Computed values

## WZ InP
PBEsol on HSE06 bands+SOC results
direction-averaged μ_e at 300 K: 3427 cm2/V·s
μ_e,ab (300 K): 3213 cm2/V·s
electron mobility (∥ c, 300 K): 3855 cm2/V·s
μ_n (∥ stress, 300 K): 3213 cm2/V·s
average electron mobility perpendicular to the stress at 300 K: 3534 cm2/V·s
hole mobility μ_h at 300 K (averaged over directions): 135.3 cm2/V·s
observed: InP (cubic, F-43m): electron mobility 4600 cm²/(V s) (300 K); InP (phase not stated): electron mobility 4600 cm²/(V s) (single crystal, 298 K, typical bulk value), electron mobility 4600 cm²/(V s) (300 K, drift mobility, purest material available); InP (zincblende, F-43m): hole mobility 0.015 m²/(V s) (298 K)